First-principles data

At the r²SCAN0 level, orthorhombic Ti24Zn11PbO60 (Imm2) shows a r2SCAN0 band gap of 4.75 eV.